DFT results

Compound & Space group & Functional & Formation energy referenced to the Immm phases of V$_3$W and Cr$_3$W [meV/atom] \\
\hline
V$_3$Cr$_3$W$_2$ & No. 5 & RPA@r2SCAN & -56.53 \\